First-principles data

compound; space group; system; functional; remark; result
AgNCO; P21/m; Ca substituting for Ag, 1 in 8; optB88-vdW; -; "net spin magnetisation per cell 1 μ_B; max. atomic spin moment ms 0.361 μ_B"
Rb4KF5; Immm; neutral F interstitial, 30-atom cell; DFT (LDA); -; "net spin magnetisation per cell 1 μ_B; max. atomic spin moment ms 0.470 μ_B"
Zn3MgSi2O8; Imm2, No. 44; substitutional gold on the magnesium site (Au_Mg), 1-in-4 replacement; DFT-PBEsol; -; "net spin magnetisation per cell 1 μ_B; max. atomic spin moment ms 0.245 μ_B"
Cu3CaO4; Cmmm, No. 65; substitutional yttrium on the calcium site (Y_Ca), 1-in-4 replacement; DFT (r2SCAN); doubtful: the moment doesn't fit the electron count, so bands are partly filled on this k-mesh; "net spin magnetisation per cell 3.868 μ_B; max. atomic spin moment ms 0.536 μ_B"
SnRbCl3; R-3, No. 148; neutral rubidium vacancy (V_Rb), 30-atom simulation cell; DFT-PBEsol; doubtful; "net spin magnetisation per cell 0.005 μ_B; max. atomic spin moment ms 0.120 μ_B"
In2NAs; P1, No. 1; neutral indium vacancy (V_In) (site 6 of 6), 24-atom simulation cell; SOGGA11; doubtful: the moment doesn't fit the electron count, so bands are partly filled on this k-mesh; "net spin magnetisation per cell 1.988 μ_B; max. atomic spin moment ms 0.448 μ_B"
Ta2In2CO7; P1, No. 1; intermediate pair configuration; DFT (r2SCAN); -; "net spin magnetisation per cell 2 μ_B; max. atomic spin moment ms 1.036 μ_B"
VTaO5; Pnma, No. 62; substitutional carbon on the oxygen site (C_O) (site 3 of 4), 1-in-20 replacement; PBEsol+SOC; -; "net spin magnetisation per cell 2.001 μ_B; maximum on-site orbital magnetic moment (absolute value) 0.007 μ_B"
GaOsNbMg; F-43m, No. 216; substitutional scandium on the magnesium site (Sc_Mg), 1-in-8 replacement; DFT (LDA); doubtful; "net spin magnetisation per cell 0.213 μ_B; max. atomic spin moment ms 0.054 μ_B"
TiCs2P2; Ibam, No. 72; substitutional niobium on the titanium site (Nb_Ti), 1-in-6 replacement; DFT (r2SCAN); -; "net spin magnetisation per cell 1 μ_B; max. atomic spin moment ms 0.290 μ_B"
Al2Ga2PAs3; Cm, No. 8; neutral arsenic vacancy (V_As) (site 4 of 4), 32-atom simulation cell; r²SCAN+D3(BJ)-ATM; doubtful; "net spin magnetisation per cell 0.333 μ_B; max. atomic spin moment ms 0.045 μ_B"
Ruddlesden–Popper Ti2Sr3O7; I4/mmm, No. 139; substitutional gallium on the titanium site (Ga_Ti), 1-in-8 replacement; DFT-PBEsol; doubtful: the moment doesn't fit the electron count, so bands are partly filled on this k-mesh; "net spin magnetisation per cell 0.764 μ_B; max. atomic spin moment ms 0.073 μ_B"